When the (0001) Mg4Bi3 surface (P-3m1) (slab: large) is calculated with r2SCAN meta-GGA, the adsorption energy of Cl by r2SCAN is -1.55 eV.
When the (10-10) Ca3Th3F16 surface (P321) is calculated with r2SCAN+rVV10, the ionization potential is 3.21 eV.
When CuHgBe2AlTe5 (C222) is calculated with SCAN, the net magnetic moment is 0.00 μB per atom.
When Bi2SiO5 (Cmc21) is calculated with HSE06 hybrid DFT, the net magnetic moment is 0.00 μB per atom.